DFT results

Al_6 cluster on a 1T-SnS₂ monolayer, energetically preferred flat adsorption geometry / r²SCAN+rVV10 (remark: the flat form isn't level) / shortest intracluster Al–Al distance: 2.54 angstrom / closest contact with a surface S atom: 2.32 angstrom / Σm_Hirshfeld over the cluster atoms (spin only): 0.0 μB / adhesion energy relative to the free cluster frozen in its supported geometry (positive = bound): 7.15 eV